Relaxed structures from a DFT study of Se on Si's site next to Zn on Si's site in Si (Fd-3m)

They can include metastable forms and reference structures, such as a clean host or a free molecule. Learned potentials proposed many of the starting structures, and made any amorphous part.

A periodic cell (SeSi254Zn), relaxed in DD-r2SCAN (8.5% exact exchange):
256
Lattice="-10.8755 10.8755 10.8755 10.8755 -10.8755 10.8755 10.8755 10.8755 -10.8755" pbc="T T T"
Si 9.514 9.516 -9.513
Si 10.873 8.155 -8.155
Si 8.155 10.878 -8.157
Si 12.234 9.513 -6.794
Si 8.145 8.157 -5.449
Si 5.438 10.877 -5.436
Si 5.436 16.291 -5.418
Si 4.084 4.09 -4.067
Si 6.796 6.797 -4.079
Si 12.233 6.793 -4.079
Si 4.078 9.518 -4.077
Si 9.503 9.512 -4.094
Si 6.801 12.234 -4.073
Si 4.081 14.938 -4.066
Si 5.436 2.716 -2.716
Si 16.311 2.725 -2.715
Si 2.714 5.443 -2.713
Si 8.153 5.435 -2.721
Si 13.599 5.429 -2.727
Si 5.436 8.156 -2.72
Si 10.855 8.158 -2.74
Si 2.716 10.875 -2.718
Si 8.161 10.871 -2.716
Si 5.437 13.583 -2.708
Si 2.723 16.315 -2.724
Si 4.078 1.361 -1.353
Si 14.952 1.362 -1.359
Si 20.386 1.361 -1.353
Si 1.357 4.083 -1.353
Si 6.796 4.077 -1.359
Si 12.233 4.078 -1.363
Si 4.078 6.8 -1.357
Si 9.517 6.791 -1.365
Si 14.924 6.798 -1.358
Si 6.796 9.516 -1.359
Si 12.233 9.479 -1.383
Si 4.075 12.229 -1.354
Si 6.796 14.952 -1.359
Si 1.357 20.391 -1.353
Si -0.002 0.001 0.004
Si 5.435 -0.004 0.003
Si 10.873 0.001 -0.001
Si 16.313 0.004 0
Si 2.717 2.72 0.004
Si 8.145 2.708 0
Si 13.594 2.723 0
Si 5.436 5.436 0
Si 10.855 5.416 0.001
Si 8.154 8.149 -0.007
Si 13.56 8.146 -0.01
Si 2.714 8.156 0
Si 10.88 10.837 -0.015
Si 5.434 10.871 0.002
Si 2.717 13.596 -0.001
Si 8.153 13.592 0.001
Si 0.01 16.324 0
Si 5.437 16.312 0.001
Si 12.233 6.773 1.323
Si 4.079 -1.361 1.363
Si 9.514 -1.357 1.36
Si 14.955 -1.357 1.358
Si 1.363 1.355 1.363
Si 6.791 1.354 1.362
Si 12.234 1.362 1.357
Si 17.672 1.362 1.361
Si -1.353 4.07 1.363
Si 4.078 4.079 1.362
Si 9.503 4.062 1.356
Si 14.955 4.084 1.357
Si 1.355 6.797 1.361
Si 6.796 6.797 1.359
Si 4.074 9.514 1.358
Si 9.503 9.515 1.359
Si 1.356 12.235 1.357
Si 6.79 12.236 1.359
Si -1.345 14.966 1.356
Si 4.075 14.954 1.36
Si 1.364 17.678 1.362
Si 5.437 -2.72 2.723
Si 10.873 -2.716 2.721
Si 16.311 -2.717 2.715
Si 2.721 -0.003 2.722
Si 8.155 -0.001 2.721
Si 13.596 0.003 2.716
Si 0.004 2.713 2.719
Si 5.438 2.72 2.721
Si 10.875 2.718 2.718
Si 16.313 2.723 2.719
Si -2.711 5.429 2.714
Si 2.716 5.438 2.719
Si 8.161 5.44 2.714
Si 13.597 5.445 2.716
Si 10.88 8.141 2.681
Si -0.005 8.156 2.719
Si 5.434 8.158 2.715
Si 2.715 10.872 2.716
Si 8.146 10.874 2.718
Si -0.001 13.594 2.718
Si 5.433 13.595 2.721
Si 2.718 16.314 2.721
Si 4.076 -4.078 4.082
Si 9.511 -4.072 4.08
Si 14.953 -4.073 4.08
Si 6.796 -1.359 4.082
Si 12.239 -1.356 4.074
Si 17.666 -1.358 4.073
Si -1.358 1.358 4.079
Si 4.08 1.359 4.081
Si 9.518 1.36 4.077
Si 14.956 1.362 4.078
Si -4.075 4.078 4.08
Si 1.36 4.076 4.079
Si 6.801 4.083 4.078
Si 12.241 4.08 4.071
Si -1.36 6.793 4.08
Si 4.075 6.802 4.073
Si 9.523 6.803 4.082
Si -4.055 9.479 4.079
Si 1.356 9.513 4.078
Si 6.79 9.515 4.08
Si 12.164 9.473 4.148
Si -1.362 12.227 4.071
Si 4.074 12.23 4.074
Si 9.495 12.237 4.081
Si 1.358 14.951 4.077
Si 6.79 14.958 4.08
Si -1.365 17.668 4.078
Si 5.435 -5.434 5.444
Si 10.867 -5.429 5.446
Si 16.312 -5.436 5.435
Si 2.718 -2.719 5.442
Si 8.152 -2.718 5.444
Si 13.592 -2.716 5.439
Si -0.001 -0.001 5.438
Si 5.437 0 5.442
Si 10.88 0 5.433
Si -2.718 2.716 5.439
Si 2.719 2.718 5.438
Si 8.157 2.719 5.436
Si 13.594 2.718 5.438
Si 0.001 5.436 5.439
Si 5.437 5.448 5.427
Si 10.879 5.435 5.433
Si 2.717 8.155 5.44
Si 8.153 8.157 5.435
Si -5.423 10.837 5.433
Si -0.001 10.874 5.438
Si 5.433 10.877 5.439
Si -2.717 13.589 5.433
Si 2.718 13.589 5.433
Si 8.147 13.602 5.446
Si -0.001 16.311 5.436
Si -2.698 8.158 5.457
Si 10.849 10.899 5.464
Si 9.509 -6.791 6.804
Si 6.787 -4.07 6.809
Si 12.232 -4.072 6.802
Si 4.08 -1.362 6.803
Si 9.523 -1.356 6.79
Si 1.366 1.352 6.8
Si 6.801 1.361 6.797
Si 12.235 1.36 6.795
Si -1.358 4.076 6.798
Si 4.081 4.09 6.782
Si 9.517 4.079 6.796
Si -4.074 6.791 6.796
Si 1.359 6.792 6.803
Si 6.796 6.798 6.796
Si 12.231 6.803 6.79
Si -6.798 9.515 6.809
Si -1.345 9.512 6.81
Si 4.075 9.516 6.798
Si 9.504 9.509 6.809
Si -4.085 12.238 6.79
Si 1.358 12.233 6.795
Si 6.79 12.237 6.802
Si 4.074 14.946 6.79
Si -1.361 14.952 6.796
Si 8.164 -0.006 8.149
Si 5.436 2.738 8.135
Si 10.867 -8.149 8.166
Si 8.149 -5.431 8.164
Si 5.431 -2.714 8.178
Si 10.868 -2.718 8.161
Si 2.721 -0.003 8.165
Si 0.004 2.714 8.154
Si 10.877 2.719 8.155
Si -2.717 5.435 8.16
Si 2.723 5.432 8.159
Si 8.158 5.44 8.155
Si -5.431 8.149 8.159
Si 0.01 8.157 8.167
Si 5.437 8.157 8.156
Si 10.877 8.157 8.159
Si -8.156 10.874 8.167
Si -2.722 10.871 8.152
Si 2.718 10.878 8.158
Si 8.15 10.88 8.162
Si -0.001 13.592 8.155
Si 6.787 -6.786 9.525
Si 9.504 -4.07 9.525
Si 12.231 -1.359 9.517
Si 6.795 -1.331 9.518
Si -1.353 1.362 9.522
Si 4.115 1.36 9.492
Si 9.516 1.361 9.512
Si 1.355 4.071 9.522
Si 6.802 4.077 9.511
Si 12.235 4.083 9.512
Si -6.798 6.797 9.517
Si -1.359 6.797 9.517
Si 4.078 6.797 9.516
Si 9.517 6.798 9.517
Si -4.079 9.515 9.517
Si 1.364 9.518 9.522
Si 6.794 9.515 9.519
Si -1.365 12.234 9.512
Si 8.152 -8.15 10.877
Si 5.431 -5.417 10.881
Si 10.868 -5.434 10.877
Si 8.135 -2.714 10.881
Si 5.447 0.033 10.866
Si 10.87 0 10.876
Si 2.757 2.713 10.86
Si 8.177 2.738 10.877
Si 0.002 5.44 10.877
Si 5.444 5.439 10.869
Si -8.153 8.158 10.878
Si -2.719 8.156 10.877
Si 2.722 8.159 10.877
Si 8.157 8.157 10.876
Zn 4.196 -1.478 12.117
Si 9.509 -1.362 12.233
Si 1.289 1.429 12.192
Si 6.821 1.36 12.198
Si -1.372 4.09 12.228
Si 4.078 4.09 12.235
Si -4.082 6.8 12.235
Si 1.357 6.803 12.235
Si 6.796 6.797 12.235
Si 6.795 -4.077 12.264
Si 5.447 -2.729 13.628
Se 2.683 0.035 13.63
Si 8.148 -0.003 13.592
Si -0.027 2.745 13.618
Si 5.452 2.713 13.556
Si -2.725 5.443 13.599
Si 2.719 5.448 13.593
Si 8.154 5.432 13.59
Si 4.115 -4.103 14.955
Si 4.12 1.429 15.024
Si 1.356 4.099 14.957
Si 6.791 4.071 14.957
Si 2.757 -2.735 16.308
Si 2.694 2.745 16.339
Si 1.356 1.362 17.694

A periodic cell (SeSi254Zn, charge +1, net moment 1 μB), relaxed in r2SCAN:
256
Lattice="-10.8885 10.8885 10.8885 10.8885 -10.8885 10.8885 10.8885 10.8885 -10.8885" pbc="T T T"
Si 9.527 6.807 -6.799
Si 9.501 12.254 -6.803
Si 12.166 9.483 -6.732
Si 8.16 8.167 -5.446
Si 10.856 10.916 -5.417
Si 8.154 13.62 -5.436
Si 9.527 4.083 -4.083
Si 6.803 6.806 -4.083
Si 12.242 6.809 -4.089
Si 4.081 9.527 -4.082
Si 9.513 9.52 -4.072
Si 6.799 12.248 -4.081
Si 5.449 2.73 -2.727
Si 10.893 2.725 -2.725
Si 16.333 2.719 -2.72
Si 2.726 5.439 -2.719
Si 8.169 5.449 -2.725
Si 13.614 5.449 -2.728
Si 5.443 8.168 -2.723
Si 10.889 8.169 -2.72
Si 2.722 10.888 -2.722
Si 8.159 10.892 -2.717
Si 5.441 13.61 -2.722
Si 9.532 1.365 -1.365
Si 14.968 1.361 -1.361
Si 1.356 4.079 -1.356
Si 6.812 4.087 -1.364
Si 12.25 4.089 -1.365
Si 4.082 6.808 -1.361
Si 9.529 6.807 -1.36
Si 1.36 9.53 -1.361
Si 6.803 9.526 -1.359
Si 12.248 9.526 -1.356
Si 4.082 12.249 -1.361
Si 9.526 12.248 -1.357
Si 6.804 14.97 -1.361
Si 4.062 17.682 -1.367
Si 1.372 20.385 -1.362
Si 5.508 0.035 0.007
Si 10.891 0.003 -0.002
Si 16.329 0 -0.001
Si 2.758 2.72 -0.007
Si 13.611 2.726 -0.002
Si 19.05 2.722 0.001
Si 8.201 2.755 -0.003
Si 0 5.448 0.001
Si 5.451 5.45 -0.006
Si 10.903 5.459 -0.001
Si 2.722 8.169 -0.001
Si 8.168 8.168 0
Si 5.444 10.889 0
Si 2.718 13.607 -0.002
Si 8.165 13.609 0
Si 5.438 16.33 -0.007
Si 2.687 18.991 0.007
Si 1.281 1.442 1.318
Si 6.851 1.388 1.337
Si 1.334 17.648 1.336
Si 20.397 -1.361 1.362
Si 12.25 1.363 1.359
Si 17.685 1.365 1.36
Si 4.083 4.102 1.362
Si 9.55 4.103 1.36
Si 14.969 4.086 1.361
Si 1.357 6.813 1.36
Si 6.806 6.808 1.361
Si 12.257 6.813 1.364
Si 4.084 9.53 1.359
Si 9.528 9.527 1.363
Si 1.358 12.248 1.359
Si 6.807 12.248 1.362
Si 4.083 14.968 1.356
Si 10.891 -2.721 2.72
Si 8.178 0.008 2.715
Si 13.609 -0.002 2.719
Si 19.04 0.001 2.721
Si 5.459 2.728 2.688
Si 10.894 2.727 2.721
Si 16.328 2.725 2.724
Si 8.166 5.443 2.718
Si 13.612 5.447 2.724
Si 2.721 5.459 2.722
Si -0.004 8.17 2.724
Si 5.444 8.169 2.72
Si 10.888 8.166 2.724
Si -2.725 10.886 2.724
Si 2.723 10.889 2.719
Si 8.168 10.888 2.724
Si -0.005 13.605 2.721
Si 5.443 13.607 2.72
Si 2.713 16.321 2.715
Si -0.006 19.039 2.687
Se 2.687 0.034 2.76
Si -0.032 2.754 2.751
Si 14.97 -4.083 4.082
Si 6.818 -1.365 4.066
Si 12.25 -1.363 4.083
Si 17.685 -1.362 4.084
Si 9.535 1.362 4.081
Si 14.969 1.357 4.079
Si 1.356 4.109 4.086
Si 6.803 4.083 4.09
Si 12.252 4.084 4.084
Si 17.686 4.089 4.085
Si -1.367 6.813 4.085
Si 4.084 6.813 4.084
Si 9.525 6.804 4.085
Si -4.085 9.528 4.087
Si 1.364 9.529 4.079
Si 6.804 9.529 4.082
Si -1.363 12.246 4.084
Si 4.085 12.248 4.083
Si -4.082 14.974 4.084
Si 1.359 14.963 4.081
Si 4.087 17.681 4.066
Si 4.127 1.444 4.157
Si 10.89 -5.446 5.444
Si 16.333 -5.441 5.441
Si 2.75 -2.729 5.443
Si 8.177 -2.724 5.448
Si 13.611 -2.724 5.446
Si 5.451 -0.028 5.443
Si 10.893 0 5.444
Si 16.328 0 5.445
Si 8.17 2.72 5.44
Si 13.61 2.716 5.439
Si 5.443 5.45 5.443
Si 10.888 5.443 5.443
Si 2.721 8.171 5.445
Si 8.162 8.166 5.441
Si -5.445 10.888 5.449
Si 0.005 10.888 5.439
Si 5.446 10.888 5.446
Si -2.721 13.611 5.443
Si 2.722 13.606 5.444
Si 0.001 16.329 5.44
Si 5.445 16.322 5.448
Si 2.694 2.754 5.471
Si -5.447 5.448 5.451
Si -0.01 5.456 5.453
Si -2.727 8.169 5.451
Si 9.526 -6.805 6.804
Si 14.973 -6.802 6.801
Si 6.804 -4.082 6.798
Si 12.248 -4.086 6.808
Si 4.081 -1.36 6.818
Si 9.533 -1.359 6.806
Si 1.357 1.364 6.824
Si 6.801 1.368 6.799
Si 12.251 1.36 6.805
Si -1.366 4.088 6.809
Si 4.09 4.097 6.817
Si 9.527 4.083 6.805
Si 14.97 4.073 6.797
Si -4.09 6.812 6.816
Si 1.362 6.811 6.808
Si 6.805 6.807 6.806
Si 12.249 6.802 6.806
Si -6.802 9.524 6.81
Si -1.352 9.529 6.797
Si 4.083 9.529 6.806
Si 9.523 9.526 6.801
Si -4.08 12.249 6.806
Si 1.361 12.248 6.805
Si 6.807 12.25 6.808
Si 4.08 14.965 6.806
Si 8.166 -5.445 8.165
Si 5.448 -2.727 8.169
Si 10.891 -2.724 8.169
Si 2.721 0.001 8.177
Si 8.161 -0.005 8.161
Si -0.008 2.73 8.175
Si 5.441 2.721 8.168
Si 10.885 2.717 8.164
Si -2.727 5.448 8.171
Si 8.161 5.441 8.164
Si 13.611 5.428 8.155
Si 2.718 5.451 8.172
Si -5.449 8.17 8.185
Si -0.001 8.169 8.167
Si 5.442 8.167 8.166
Si 10.88 8.162 8.161
Si -8.156 10.878 8.183
Si -2.706 10.888 8.155
Si 2.721 10.888 8.167
Si 8.171 10.885 8.17
Si 9.532 -9.522 9.533
Si 6.802 -6.803 9.525
Si 4.083 -4.083 9.528
Si 9.525 -4.081 9.525
Si 6.804 -1.361 9.528
Si 4.084 1.362 9.533
Si 9.521 1.359 9.523
Si 1.362 4.084 9.531
Si 6.803 4.081 9.528
Si 12.245 4.078 9.524
Si -1.36 6.806 9.528
Si 4.084 6.807 9.53
Si 9.523 6.799 9.525
Si -4.072 9.548 9.521
Si 1.361 9.528 9.528
Si 6.802 9.529 9.527
Si -6.774 12.238 9.527
Si 5.443 -5.444 10.89
Si 2.726 -2.719 10.891
Si 8.166 -2.722 10.89
Si -0.001 0 10.892
Si 5.441 -0.005 10.891
Si 10.884 -0.001 10.886
Si 2.722 2.722 10.892
Si 8.151 2.707 10.888
Si 0 5.445 10.889
Si 5.442 5.442 10.888
Si 10.856 5.41 10.885
Si -2.72 8.171 10.882
Si 2.72 8.166 10.888
Si 8.16 8.16 10.882
Si 10.89 10.853 10.881
Zn -6.715 9.436 12.102
Si 9.512 -6.79 12.242
Si 6.801 -4.079 12.249
Si 9.524 -1.359 12.25
Si -1.354 4.076 12.246
Si 9.507 4.06 12.248
Si -4.076 6.798 12.239
Si 6.802 6.804 12.249
Si -1.358 9.527 12.245
Si 4.08 9.526 12.248
Si 4.083 -1.361 12.252
Si 1.364 1.358 12.251
Si 6.797 1.353 12.252
Si 4.083 4.082 12.252
Si 1.362 6.803 12.25
Si 8.158 -5.437 13.616
Si 5.443 -2.721 13.615
Si 2.723 -0.001 13.614
Si 0.004 2.717 13.613
Si 5.444 2.722 13.612
Si -2.712 5.433 13.607
Si 2.722 5.442 13.612
Si 8.167 5.444 13.606
Si -5.401 8.123 13.636
Si 5.441 8.166 13.608
Si 4.082 -4.082 14.975
Si 1.361 -1.363 14.975
Si -1.359 1.36 14.974
Si 4.085 1.361 14.975
Si -4.085 4.082 14.966
Si 1.362 4.08 14.973
Si -1.361 6.806 14.966
Si 2.722 -2.722 16.337
Si 0.003 -0.002 16.338
Si -2.721 2.72 16.333
Si 2.724 2.719 16.338
Si 1.369 1.353 17.703
Si 0.004 2.718 19.054

A periodic cell (SeSi254Zn), relaxed in r2SCAN:
256
Lattice="-10.8885 10.8885 10.8885 10.8885 -10.8885 10.8885 10.8885 10.8885 -10.8885" pbc="T T T"
Si 9.526 9.527 -9.525
Si 10.886 8.165 -8.165
Si 8.165 10.891 -8.167
Si 12.249 9.524 -6.802
Si 8.155 8.166 -5.455
Si 5.445 10.89 -5.442
Si 5.442 16.311 -5.425
Si 4.09 4.094 -4.071
Si 6.804 6.805 -4.084
Si 12.247 6.801 -4.083
Si 4.082 9.53 -4.082
Si 9.515 9.523 -4.098
Si 6.809 12.249 -4.078
Si 4.086 14.956 -4.071
Si 5.443 2.719 -2.719
Si 16.33 2.728 -2.718
Si 2.717 5.449 -2.717
Si 8.163 5.442 -2.724
Si 13.615 5.436 -2.73
Si 5.442 8.166 -2.723
Si 10.868 8.168 -2.743
Si 2.719 10.888 -2.721
Si 8.171 10.883 -2.72
Si 5.443 13.599 -2.712
Si 2.726 16.335 -2.727
Si 4.083 1.362 -1.355
Si 14.97 1.364 -1.36
Si 20.411 1.363 -1.354
Si 1.358 4.087 -1.355
Si 6.804 4.082 -1.36
Si 12.247 4.083 -1.365
Si 4.083 6.808 -1.358
Si 9.528 6.8 -1.366
Si 14.942 6.807 -1.359
Si 6.804 9.527 -1.361
Si 12.248 9.49 -1.384
Si 4.08 12.244 -1.355
Si 6.804 14.97 -1.36
Si 1.359 20.415 -1.355
Si -0.002 0.001 0.004
Si 5.442 -0.004 0.003
Si 10.886 0.001 -0.001
Si 16.332 0.004 0
Si 2.72 2.723 0.004
Si 8.155 2.711 0
Si 13.61 2.726 0
Si 5.442 5.443 0
Si 10.869 5.423 0.002
Si 2.717 8.166 0
Si 8.164 8.159 -0.007
Si 13.578 8.157 -0.009
Si 5.441 10.884 0.002
Si 10.892 10.85 -0.015
Si 2.72 13.612 -0.001
Si 8.163 13.608 0.001
Si 0.01 16.343 0.001
Si 5.443 16.331 0.001
Si 12.248 6.782 1.324
Si 4.084 -1.363 1.364
Si 9.526 -1.359 1.361
Si 14.972 -1.358 1.36
Si 1.365 1.356 1.365
Si 6.799 1.355 1.363
Si 12.249 1.363 1.359
Si 17.693 1.364 1.362
Si -1.354 4.075 1.365
Si 4.082 4.084 1.364
Si 9.515 4.068 1.357
Si 14.973 4.089 1.359
Si 1.357 6.805 1.362
Si 6.804 6.805 1.361
Si 4.079 9.526 1.36
Si 9.515 9.527 1.361
Si 1.358 12.249 1.359
Si 6.799 12.251 1.361
Si -1.347 14.983 1.357
Si 4.08 14.972 1.361
Si 1.366 17.699 1.363
Si 5.444 -2.723 2.726
Si 10.886 -2.719 2.724
Si 16.33 -2.72 2.718
Si 2.724 -0.003 2.725
Si 8.165 -0.001 2.725
Si 13.613 0.003 2.719
Si 0.004 2.717 2.722
Si 5.445 2.724 2.724
Si 10.888 2.722 2.722
Si 16.332 2.726 2.722
Si -2.715 5.436 2.717
Si 2.719 5.445 2.722
Si 8.171 5.446 2.717
Si 13.613 5.452 2.719
Si -0.005 8.166 2.722
Si 5.441 8.168 2.718
Si 10.892 8.151 2.684
Si 2.718 10.885 2.719
Si 8.155 10.887 2.721
Si -0.001 13.61 2.722
Si 5.44 13.612 2.724
Si 2.722 16.333 2.725
Si 4.081 -4.083 4.087
Si 9.522 -4.077 4.085
Si 14.971 -4.078 4.085
Si 6.804 -1.36 4.087
Si 12.253 -1.358 4.079
Si 17.687 -1.359 4.078
Si -1.36 1.36 4.084
Si 4.085 1.361 4.086
Si 9.529 1.361 4.082
Si 14.974 1.363 4.083
Si -4.08 4.083 4.085
Si 1.361 4.081 4.084
Si 6.809 4.088 4.083
Si 12.256 4.085 4.076
Si -1.362 6.801 4.085
Si 4.08 6.81 4.078
Si 9.534 6.81 4.087
Si -4.061 9.49 4.084
Si 1.358 9.524 4.083
Si 6.799 9.527 4.085
Si -1.364 12.242 4.076
Si 4.079 12.245 4.079
Si 9.506 12.252 4.086
Si 1.36 14.969 4.082
Si 6.798 14.976 4.085
Si -1.367 17.689 4.083
Si 12.178 9.483 4.154
Si 16.331 -5.442 5.442
Si 2.721 -2.722 5.449
Si 13.608 -2.719 5.446
Si -0.001 -0.001 5.444
Si 5.443 0 5.449
Si 10.893 0 5.439
Si -2.722 2.72 5.445
Si 2.722 2.722 5.444
Si 8.167 2.722 5.442
Si 13.61 2.722 5.444
Si 0.001 5.443 5.445
Si 10.892 5.441 5.44
Si 5.443 5.454 5.434
Si 2.72 8.165 5.446
Si 8.163 8.167 5.442
Si -5.43 10.85 5.44
Si -0.001 10.887 5.444
Si 5.44 10.89 5.446
Si -2.72 13.606 5.44
Si 2.721 13.605 5.439
Si -0.001 16.331 5.442
Si 5.442 -5.441 5.451
Si 10.88 -5.435 5.452
Si 8.162 -2.721 5.451
Si -2.702 8.167 5.464
Si 10.862 10.912 5.47
Si 8.156 13.618 5.452
Si 9.52 -6.799 6.812
Si 6.795 -4.074 6.817
Si 12.247 -4.077 6.81
Si 4.085 -1.364 6.811
Si 9.534 -1.357 6.798
Si 1.368 1.353 6.808
Si 6.809 1.362 6.805
Si 12.25 1.361 6.803
Si -1.36 4.081 6.806
Si 4.086 4.095 6.79
Si 9.528 4.084 6.804
Si -4.079 6.8 6.804
Si 1.361 6.801 6.811
Si 6.804 6.806 6.804
Si 12.245 6.81 6.798
Si -6.806 9.527 6.817
Si -1.347 9.523 6.817
Si 4.08 9.527 6.806
Si 9.515 9.52 6.817
Si 1.36 12.248 6.803
Si -4.089 12.253 6.798
Si 6.798 12.251 6.81
Si -1.363 14.97 6.804
Si 4.078 14.964 6.798
Si 5.442 2.741 8.146
Si 10.88 -8.159 8.176
Si 8.159 -5.438 8.173
Si 5.438 -2.717 8.187
Si 10.881 -2.721 8.17
Si 2.724 -0.003 8.174
Si 8.174 -0.006 8.158
Si 0.004 2.717 8.164
Si 10.89 2.722 8.165
Si -2.721 5.442 8.169
Si 2.726 5.439 8.169
Si 8.168 5.447 8.164
Si -5.438 8.159 8.169
Si 0.01 8.166 8.177
Si 5.443 8.167 8.165
Si 10.89 8.167 8.169
Si -8.166 10.887 8.177
Si -2.725 10.883 8.161
Si 2.722 10.89 8.167
Si 8.16 10.893 8.172
Si -0.001 13.608 8.165
Si 6.796 -6.795 9.537
Si 9.516 -4.075 9.537
Si 12.245 -1.36 9.528
Si 6.803 -1.332 9.529
Si -1.355 1.364 9.533
Si 4.119 1.361 9.504
Si 9.527 1.362 9.524
Si 1.357 4.076 9.533
Si 6.81 4.082 9.522
Si 12.249 4.088 9.523
Si -6.806 6.805 9.528
Si -1.361 6.806 9.528
Si 4.083 6.805 9.528
Si 9.528 6.806 9.528
Si -4.084 9.527 9.528
Si 1.366 9.529 9.533
Si 6.802 9.526 9.53
Si -1.367 12.249 9.523
Si 8.162 -8.16 10.89
Si 5.438 -5.424 10.894
Si 10.881 -5.441 10.89
Si 8.145 -2.717 10.894
Si 5.452 0.031 10.88
Si 10.883 0 10.889
Si 2.759 2.717 10.873
Si 8.187 2.741 10.89
Si 0.002 5.447 10.889
Si 5.45 5.446 10.882
Si -8.163 8.168 10.891
Si -2.722 8.166 10.89
Si 2.725 8.169 10.89
Si 8.167 8.167 10.889
Zn 4.202 -1.482 12.129
Si 9.521 -1.364 12.248
Si 1.29 1.431 12.205
Si 6.828 1.361 12.213
Si -1.373 4.094 12.243
Si 4.083 4.095 12.249
Si -4.087 6.808 12.249
Si 1.359 6.811 12.249
Si 6.804 6.805 12.249
Si 6.803 -4.082 12.279
Si 5.452 -2.731 13.642
Se 2.691 0.03 13.641
Si 8.158 -0.003 13.608
Si -0.027 2.748 13.634
Si 5.459 2.717 13.573
Si -2.728 5.449 13.615
Si 8.164 5.439 13.606
Si 2.722 5.454 13.61
Si 4.119 -4.107 14.972
Si 4.127 1.431 15.043
Si 1.358 4.103 14.974
Si 6.799 4.076 14.975
Si 2.759 -2.738 16.328
Si 2.698 2.748 16.359
Si 1.358 1.363 17.715
